DFT results

DFT-r2SCAN gives NaScAs2O7 (C2) an average volume per atom of 13.1 Å3/atom. DFT-r2SCAN gives tetragonal BrNiO₃Sr₂ (P4/nmm) (constrained to the Sr₂NiO₃Cl lattice) a bulk modulus B of 90 GPa.